LAK + Boltzmann transport with a constant mean free path predicts that Heusler Ni2ZrIn (space group Fm-3m) (r2SCAN structure) (remark: not checked against measurements) has a relative resistivity change in a transverse magnetic field (orbital effect, averaged over three axes, B times mean free path of 100 T nm) of 1.5 %, a relative resistivity change in a transverse magnetic field (orbital effect, averaged over three axes, B times mean free path of 1000 T nm) of 42 %, an ordinary (orbital) longitudinal magnetoresistance averaged over three axes at a field–mean-free-path product of 100 T nm of 1.0 % and an ordinary (orbital) longitudinal magnetoresistance averaged over three axes at a field–mean-free-path product of 1000 T nm of 15 %.
r2SCAN+SOC + Boltzmann transport with a constant mean free path predicts that trigonal Bi$_2$Pt (space group P31m, trigonal) (cell and coordinates from the r²SCAN meta-GGA) (remark: not checked against measurements; without dispersion, so weakly bound layers or chains may lie too far apart) has a relative resistivity change in a transverse magnetic field (orbital effect, averaged over three axes, B times mean free path of 100 T nm) of 2.6 %, a relative resistivity change in a transverse magnetic field (orbital effect, averaged over three axes, B times mean free path of 1000 T nm) of 60 %, an ordinary (orbital) longitudinal magnetoresistance averaged over three axes at a field–mean-free-path product of 100 T nm of 1.3 % and an ordinary (orbital) longitudinal magnetoresistance averaged over three axes at a field–mean-free-path product of 1000 T nm of 28 %.
PBEsol + Boltzmann transport with a constant mean free path predicts that Li$_2$Si (space group R$\bar{3}$m, rhombohedral) (cell and coordinates from the r²SCAN meta-GGA) (remark: not checked against measurements) has a relative resistivity change in a transverse magnetic field (orbital effect, averaged over three axes, B times mean free path of 100 T nm) of 0.24 %, a relative resistivity change in a transverse magnetic field (orbital effect, averaged over three axes, B times mean free path of 1000 T nm) of 18 %, an ordinary (orbital) longitudinal magnetoresistance averaged over three axes at a field–mean-free-path product of 100 T nm of 0.18 % and an ordinary (orbital) longitudinal magnetoresistance averaged over three axes at a field–mean-free-path product of 1000 T nm of 12 %.
LAK + Boltzmann transport with a constant mean free path gives LuSn$_2$Zn (space group P4/nmm, tetragonal) (cell and coordinates from the r²SCAN meta-GGA) (remark: not checked against measurements) a relative resistivity change in a transverse magnetic field (orbital effect, averaged over three axes, B times mean free path of 100 T nm) of 2.9 %, a relative resistivity change in a transverse magnetic field (orbital effect, averaged over three axes, B times mean free path of 1000 T nm) of 70 %, an ordinary (orbital) longitudinal magnetoresistance averaged over three axes at a field–mean-free-path product of 100 T nm of 1.8 % and an ordinary (orbital) longitudinal magnetoresistance averaged over three axes at a field–mean-free-path product of 1000 T nm of 38 %.
r2SCAN+SOC + Boltzmann transport with a constant mean free path gives TeZr$_3$ (space group I$\bar{4}$, tetragonal) (cell and coordinates from the r²SCAN meta-GGA) (remark: not checked against measurements) a relative resistivity change in a transverse magnetic field (orbital effect, averaged over three axes, B times mean free path of 100 T nm) of 3.2 %, a relative resistivity change in a transverse magnetic field (orbital effect, averaged over three axes, B times mean free path of 1000 T nm) of 86 %, an ordinary (orbital) longitudinal magnetoresistance averaged over three axes at a field–mean-free-path product of 100 T nm of 1.4 % and an ordinary (orbital) longitudinal magnetoresistance averaged over three axes at a field–mean-free-path product of 1000 T nm of 22 %.
r2SCAN+SOC + Boltzmann transport with a constant mean free path gives Au$_4$In$_6$K (space group P$\bar{6}$m2, hexagonal) (cell and coordinates from the r²SCAN meta-GGA) (remark: not checked against measurements) a relative resistivity change in a transverse magnetic field (orbital effect, averaged over three axes, B times mean free path of 100 T nm) of 4.1 %, a relative resistivity change in a transverse magnetic field (orbital effect, averaged over three axes, B times mean free path of 1000 T nm) of 82 %, an ordinary (orbital) longitudinal magnetoresistance averaged over three axes at a field–mean-free-path product of 100 T nm of 1.7 % and an ordinary (orbital) longitudinal magnetoresistance averaged over three axes at a field–mean-free-path product of 1000 T nm of 25 %.
LAK + Boltzmann transport with a constant mean free path gives Rb$_2$Sb$_4$Zn$_5$ (space group Cmcm, orthorhombic) (r2SCAN-optimized geometry with lattice parameters b < a < c) (remark: not checked against measurements; without dispersion, so weakly bound layers or chains may lie too far apart; its Fermi surface is small, so slight doping could change this greatly; it has a gap, or nearly one, in some functional, so may be no metal) a relative resistivity change in a transverse magnetic field (orbital effect, averaged over three axes, B times mean free path of 100 T nm) of 7.5 %, a relative resistivity change in a transverse magnetic field (orbital effect, averaged over three axes, B times mean free path of 1000 T nm) of 370 %, an ordinary (orbital) longitudinal magnetoresistance averaged over three axes at a field–mean-free-path product of 100 T nm of 0.29 % and an ordinary (orbital) longitudinal magnetoresistance averaged over three axes at a field–mean-free-path product of 1000 T nm of 1.6 %.
LAK + Boltzmann transport with a constant mean free path predicts that ε-NTi$_2$ (cell and coordinates from the r²SCAN meta-GGA) (remark: not checked against measurements) has a relative resistivity change in a transverse magnetic field (orbital effect, averaged over three axes, B times mean free path of 100 T nm) of 1.2 %, a relative resistivity change in a transverse magnetic field (orbital effect, averaged over three axes, B times mean free path of 1000 T nm) of 37 %, an ordinary (orbital) longitudinal magnetoresistance averaged over three axes at a field–mean-free-path product of 100 T nm of 0.62 % and an ordinary (orbital) longitudinal magnetoresistance averaged over three axes at a field–mean-free-path product of 1000 T nm of 20 %.
PBEsol + Boltzmann transport with a constant mean free path predicts that Ge$_2$Hf$_3$ (space group P4/mbm, tetragonal) (cell and coordinates from the r²SCAN meta-GGA) (remark: not checked against measurements) has a relative resistivity change in a transverse magnetic field (orbital effect, averaged over three axes, B times mean free path of 100 T nm) of 0.93 %, a relative resistivity change in a transverse magnetic field (orbital effect, averaged over three axes, B times mean free path of 1000 T nm) of 31 %, an ordinary (orbital) longitudinal magnetoresistance averaged over three axes at a field–mean-free-path product of 100 T nm of 0.33 % and an ordinary (orbital) longitudinal magnetoresistance averaged over three axes at a field–mean-free-path product of 1000 T nm of 7.0 %.
HSE06 + Boltzmann transport with a constant mean free path predicts that Ba$_2$NaO (space group Cmme, orthorhombic) (structure optimized with r2SCAN, axes chosen so that b > c > a) (remark: not checked against measurements; without dispersion, so weakly bound layers or chains may lie too far apart) has a relative resistivity change in a transverse magnetic field (orbital effect, averaged over three axes, B times mean free path of 100 T nm) of 2.0 %, a relative resistivity change in a transverse magnetic field (orbital effect, averaged over three axes, B times mean free path of 1000 T nm) of 49 %, an ordinary (orbital) longitudinal magnetoresistance averaged over three axes at a field–mean-free-path product of 100 T nm of 0.85 % and an ordinary (orbital) longitudinal magnetoresistance averaged over three axes at a field–mean-free-path product of 1000 T nm of 18 %.
LAK + Boltzmann transport with a constant mean free path gives CaHg$_2$ (space group P6/mmm, hexagonal) (cell and coordinates from the r²SCAN meta-GGA) (remark: not checked against measurements) a relative resistivity change in a transverse magnetic field (orbital effect, averaged over three axes, B times mean free path of 100 T nm) of 1.7 %, a relative resistivity change in a transverse magnetic field (orbital effect, averaged over three axes, B times mean free path of 1000 T nm) of 33 %, an ordinary (orbital) longitudinal magnetoresistance averaged over three axes at a field–mean-free-path product of 100 T nm of 0.65 % and an ordinary (orbital) longitudinal magnetoresistance averaged over three axes at a field–mean-free-path product of 1000 T nm of 12 %.
r2SCAN + Boltzmann transport with a constant mean free path gives PdP3 (space group Im-3) (r2SCAN structure) (remark: not checked against measurements) a relative resistivity change in a transverse magnetic field (orbital effect, averaged over three axes, B times mean free path of 100 T nm) of 3.5 %, a relative resistivity change in a transverse magnetic field (orbital effect, averaged over three axes, B times mean free path of 1000 T nm) of 72 %, an ordinary (orbital) longitudinal magnetoresistance averaged over three axes at a field–mean-free-path product of 100 T nm of 2.1 % and an ordinary (orbital) longitudinal magnetoresistance averaged over three axes at a field–mean-free-path product of 1000 T nm of 32 %.
HSE06 + Boltzmann transport with a constant mean free path gives PRe$_2$ (space group Pnma, orthorhombic) (r2SCAN-optimized geometry with lattice parameters b < a < c) (remark: not checked against measurements) a relative resistivity change in a transverse magnetic field (orbital effect, averaged over three axes, B times mean free path of 100 T nm) of 0.78 %, a relative resistivity change in a transverse magnetic field (orbital effect, averaged over three axes, B times mean free path of 1000 T nm) of 20 %, an ordinary (orbital) longitudinal magnetoresistance averaged over three axes at a field–mean-free-path product of 100 T nm of 0.29 % and an ordinary (orbital) longitudinal magnetoresistance averaged over three axes at a field–mean-free-path product of 1000 T nm of 6.9 %.
r2SCAN+SOC + Boltzmann transport with a constant mean free path predicts that cubic Laves phase Au$_2$Na (cell and coordinates from the r²SCAN meta-GGA) (remark: not checked against measurements) has a relative resistivity change in a transverse magnetic field (orbital effect, averaged over three axes, B times mean free path of 100 T nm) of 1.1 %, a relative resistivity change in a transverse magnetic field (orbital effect, averaged over three axes, B times mean free path of 1000 T nm) of 44 %, an ordinary (orbital) longitudinal magnetoresistance averaged over three axes at a field–mean-free-path product of 100 T nm of 0.53 % and an ordinary (orbital) longitudinal magnetoresistance averaged over three axes at a field–mean-free-path product of 1000 T nm of 27 %.
LAK + Boltzmann transport with a constant mean free path predicts that ScRu2 (space group P63/mmc) (r2SCAN structure) (remark: not checked against measurements) has a relative resistivity change in a transverse magnetic field (orbital effect, averaged over three axes, B times mean free path of 100 T nm) of 2.1 %, a relative resistivity change in a transverse magnetic field (orbital effect, averaged over three axes, B times mean free path of 1000 T nm) of 52 %, an ordinary (orbital) longitudinal magnetoresistance averaged over three axes at a field–mean-free-path product of 100 T nm of 0.93 % and an ordinary (orbital) longitudinal magnetoresistance averaged over three axes at a field–mean-free-path product of 1000 T nm of 17 %.
r2SCAN + Boltzmann transport with a constant mean free path gives ordered Zr$_{0.5}$Ti$_{0.5}$Te$_2$ (space group P2/m, monoclinic) (relaxed using the r2SCAN functional, b the shortest axis and a the longest) (remark: not checked against measurements; without dispersion, so weakly bound layers or chains may lie too far apart) a relative resistivity change in a transverse magnetic field (orbital effect, averaged over three axes, B times mean free path of 100 T nm) of 3.8 %, a relative resistivity change in a transverse magnetic field (orbital effect, averaged over three axes, B times mean free path of 1000 T nm) of 94 %, an ordinary (orbital) longitudinal magnetoresistance averaged over three axes at a field–mean-free-path product of 100 T nm of 1.8 % and an ordinary (orbital) longitudinal magnetoresistance averaged over three axes at a field–mean-free-path product of 1000 T nm of 21 %.
r2SCAN + Boltzmann transport with a constant mean free path predicts that ScBe5 (space group P6/mmm) (r2SCAN structure) (remark: not checked against measurements) has a relative resistivity change in a transverse magnetic field (orbital effect, averaged over three axes, B times mean free path of 100 T nm) of 1.6 %, a relative resistivity change in a transverse magnetic field (orbital effect, averaged over three axes, B times mean free path of 1000 T nm) of 34 %, an ordinary (orbital) longitudinal magnetoresistance averaged over three axes at a field–mean-free-path product of 100 T nm of 0.64 % and an ordinary (orbital) longitudinal magnetoresistance averaged over three axes at a field–mean-free-path product of 1000 T nm of 14 %.
r2SCAN + Boltzmann transport with a constant mean free path gives LaCu2 (space group P6/mmm) (r2SCAN structure) (remark: not checked against measurements) a relative resistivity change in a transverse magnetic field (orbital effect, averaged over three axes, B times mean free path of 100 T nm) of 0.90 %, a relative resistivity change in a transverse magnetic field (orbital effect, averaged over three axes, B times mean free path of 1000 T nm) of 33 %, an ordinary (orbital) longitudinal magnetoresistance averaged over three axes at a field–mean-free-path product of 100 T nm of 0.40 % and an ordinary (orbital) longitudinal magnetoresistance averaged over three axes at a field–mean-free-path product of 1000 T nm of 10 %.
r2SCAN + Boltzmann transport with a constant mean free path gives Al$_5$Ni$_2$Zr (space group I4/mmm, tetragonal) (cell and coordinates from the r²SCAN meta-GGA) (remark: not checked against measurements) a relative resistivity change in a transverse magnetic field (orbital effect, averaged over three axes, B times mean free path of 100 T nm) of 1.5 %, a relative resistivity change in a transverse magnetic field (orbital effect, averaged over three axes, B times mean free path of 1000 T nm) of 43 %, an ordinary (orbital) longitudinal magnetoresistance averaged over three axes at a field–mean-free-path product of 100 T nm of 0.56 % and an ordinary (orbital) longitudinal magnetoresistance averaged over three axes at a field–mean-free-path product of 1000 T nm of 16 %.
LAK + Boltzmann transport with a constant mean free path gives KNa$_2$ (space group P6$_3$/mmc, hexagonal) (cell and coordinates from the r²SCAN meta-GGA) (remark: not checked against measurements; a lower, magnetic state may exist) a relative resistivity change in a transverse magnetic field (orbital effect, averaged over three axes, B times mean free path of 100 T nm) of 4.8 %, a relative resistivity change in a transverse magnetic field (orbital effect, averaged over three axes, B times mean free path of 1000 T nm) of 91 %, an ordinary (orbital) longitudinal magnetoresistance averaged over three axes at a field–mean-free-path product of 100 T nm of 2.4 % and an ordinary (orbital) longitudinal magnetoresistance averaged over three axes at a field–mean-free-path product of 1000 T nm of 33 %.
r2SCAN + Boltzmann transport with a constant mean free path predicts that rock-salt ScS (space group Fm-3m) (r2SCAN structure) (remark: not checked against measurements) has a relative resistivity change in a transverse magnetic field (orbital effect, averaged over three axes, B times mean free path of 100 T nm) of 0.76 %, a relative resistivity change in a transverse magnetic field (orbital effect, averaged over three axes, B times mean free path of 1000 T nm) of 11 %, an ordinary (orbital) longitudinal magnetoresistance averaged over three axes at a field–mean-free-path product of 100 T nm of 0.49 % and an ordinary (orbital) longitudinal magnetoresistance averaged over three axes at a field–mean-free-path product of 1000 T nm of 3.8 %.
PBEsol + Boltzmann transport with a constant mean free path gives Nb$_5$Ni$_4$P$_4$ (space group I4/m, tetragonal) (cell and coordinates from the r²SCAN meta-GGA) (remark: not checked against measurements) a relative resistivity change in a transverse magnetic field (orbital effect, averaged over three axes, B times mean free path of 100 T nm) of 2.7 %, a relative resistivity change in a transverse magnetic field (orbital effect, averaged over three axes, B times mean free path of 1000 T nm) of 66 %, an ordinary (orbital) longitudinal magnetoresistance averaged over three axes at a field–mean-free-path product of 100 T nm of 1.3 % and an ordinary (orbital) longitudinal magnetoresistance averaged over three axes at a field–mean-free-path product of 1000 T nm of 25 %.
r2SCAN + Boltzmann transport with a constant mean free path gives AuGaLi$_2$ (space group F$\bar{4}$3m, cubic) (cell and coordinates from the r²SCAN meta-GGA) (remark: not checked against measurements) a relative resistivity change in a transverse magnetic field (orbital effect, averaged over three axes, B times mean free path of 100 T nm) of 0.37 %, a relative resistivity change in a transverse magnetic field (orbital effect, averaged over three axes, B times mean free path of 1000 T nm) of 15 %, an ordinary (orbital) longitudinal magnetoresistance averaged over three axes at a field–mean-free-path product of 100 T nm of 0.30 % and an ordinary (orbital) longitudinal magnetoresistance averaged over three axes at a field–mean-free-path product of 1000 T nm of 9.1 %.
LAK + Boltzmann transport with a constant mean free path gives C$_2$NiSc (space group P4/nmm, tetragonal) (cell and coordinates from the r²SCAN meta-GGA) (remark: not checked against measurements) a relative resistivity change in a transverse magnetic field (orbital effect, averaged over three axes, B times mean free path of 100 T nm) of 0.79 %, a relative resistivity change in a transverse magnetic field (orbital effect, averaged over three axes, B times mean free path of 1000 T nm) of 23 %, an ordinary (orbital) longitudinal magnetoresistance averaged over three axes at a field–mean-free-path product of 100 T nm of 0.42 % and an ordinary (orbital) longitudinal magnetoresistance averaged over three axes at a field–mean-free-path product of 1000 T nm of 8.6 %.
PBEsol + Boltzmann transport with a constant mean free path gives SrCuP (space group P63/mmc) (r2SCAN structure) (remark: not checked against measurements; it has a gap, or nearly one, in some functional, so may be no metal) a relative resistivity change in a transverse magnetic field (orbital effect, averaged over three axes, B times mean free path of 100 T nm) of 1.6 %, a relative resistivity change in a transverse magnetic field (orbital effect, averaged over three axes, B times mean free path of 1000 T nm) of 110 %, an ordinary (orbital) longitudinal magnetoresistance averaged over three axes at a field–mean-free-path product of 100 T nm of 0.056 % and an ordinary (orbital) longitudinal magnetoresistance averaged over three axes at a field–mean-free-path product of 1000 T nm of 1.4 %.
HSE06 + Boltzmann transport with a constant mean free path predicts that Ge$_2$Ru$_2$Y (space group I4/mmm, tetragonal) (cell and coordinates from the r²SCAN meta-GGA) (remark: not checked against measurements) has a relative resistivity change in a transverse magnetic field (orbital effect, averaged over three axes, B times mean free path of 100 T nm) of 0.35 %, a relative resistivity change in a transverse magnetic field (orbital effect, averaged over three axes, B times mean free path of 1000 T nm) of 14 %, an ordinary (orbital) longitudinal magnetoresistance averaged over three axes at a field–mean-free-path product of 100 T nm of 0.12 % and an ordinary (orbital) longitudinal magnetoresistance averaged over three axes at a field–mean-free-path product of 1000 T nm of 4.8 %.
LAK + Boltzmann transport with a constant mean free path gives Ge$_2$Lu (space group Cmcm, orthorhombic) (r2SCAN-relaxed structure, c < a < b) (remark: not checked against measurements) a relative resistivity change in a transverse magnetic field (orbital effect, averaged over three axes, B times mean free path of 100 T nm) of 1.9 %, a relative resistivity change in a transverse magnetic field (orbital effect, averaged over three axes, B times mean free path of 1000 T nm) of 46 %, an ordinary (orbital) longitudinal magnetoresistance averaged over three axes at a field–mean-free-path product of 100 T nm of 0.90 % and an ordinary (orbital) longitudinal magnetoresistance averaged over three axes at a field–mean-free-path product of 1000 T nm of 19 %.
PBEsol + Boltzmann transport with a constant mean free path predicts that rocksalt HfN (cell and coordinates from the r²SCAN meta-GGA) (remark: not checked against measurements) has a relative resistivity change in a transverse magnetic field (orbital effect, averaged over three axes, B times mean free path of 100 T nm) of 0.55 %, a relative resistivity change in a transverse magnetic field (orbital effect, averaged over three axes, B times mean free path of 1000 T nm) of 8.7 %, an ordinary (orbital) longitudinal magnetoresistance averaged over three axes at a field–mean-free-path product of 100 T nm of 0.30 % and an ordinary (orbital) longitudinal magnetoresistance averaged over three axes at a field–mean-free-path product of 1000 T nm of 2.9 %.
HSE06 + Boltzmann transport with a constant mean free path predicts that P$_2$Pd$_{15}$ (space group R$\bar{3}$, rhombohedral) (cell and coordinates from the r²SCAN meta-GGA) (remark: not checked against measurements) has a relative resistivity change in a transverse magnetic field (orbital effect, averaged over three axes, B times mean free path of 100 T nm) of 4.2 %, a relative resistivity change in a transverse magnetic field (orbital effect, averaged over three axes, B times mean free path of 1000 T nm) of 86 %, an ordinary (orbital) longitudinal magnetoresistance averaged over three axes at a field–mean-free-path product of 100 T nm of 2.3 % and an ordinary (orbital) longitudinal magnetoresistance averaged over three axes at a field–mean-free-path product of 1000 T nm of 36 %.
PBEsol + Boltzmann transport with a constant mean free path predicts that Ti3Rh2In3 (space group P-62m) (r2SCAN structure) (remark: not checked against measurements) has a relative resistivity change in a transverse magnetic field (orbital effect, averaged over three axes, B times mean free path of 100 T nm) of 2.0 %, a relative resistivity change in a transverse magnetic field (orbital effect, averaged over three axes, B times mean free path of 1000 T nm) of 64 %, an ordinary (orbital) longitudinal magnetoresistance averaged over three axes at a field–mean-free-path product of 100 T nm of 0.60 % and an ordinary (orbital) longitudinal magnetoresistance averaged over three axes at a field–mean-free-path product of 1000 T nm of 9.2 %.
LAK + Boltzmann transport with a constant mean free path predicts that HfMoSi (space group Pnma, orthorhombic) (r2SCAN-optimized geometry with lattice parameters b < a < c) (remark: not checked against measurements) has a relative resistivity change in a transverse magnetic field (orbital effect, averaged over three axes, B times mean free path of 100 T nm) of 2.7 %, a relative resistivity change in a transverse magnetic field (orbital effect, averaged over three axes, B times mean free path of 1000 T nm) of 74 %, an ordinary (orbital) longitudinal magnetoresistance averaged over three axes at a field–mean-free-path product of 100 T nm of 1.1 % and an ordinary (orbital) longitudinal magnetoresistance averaged over three axes at a field–mean-free-path product of 1000 T nm of 21 %.
r2SCAN+SOC + Boltzmann transport with a constant mean free path gives Ca$_5$Pb$_3$ (space group P6$_3$/mcm, hexagonal) (cell and coordinates from the r²SCAN meta-GGA) (remark: not checked against measurements) a relative resistivity change in a transverse magnetic field (orbital effect, averaged over three axes, B times mean free path of 100 T nm) of 2.9 %, a relative resistivity change in a transverse magnetic field (orbital effect, averaged over three axes, B times mean free path of 1000 T nm) of 64 %, an ordinary (orbital) longitudinal magnetoresistance averaged over three axes at a field–mean-free-path product of 100 T nm of 0.69 % and an ordinary (orbital) longitudinal magnetoresistance averaged over three axes at a field–mean-free-path product of 1000 T nm of 12 %.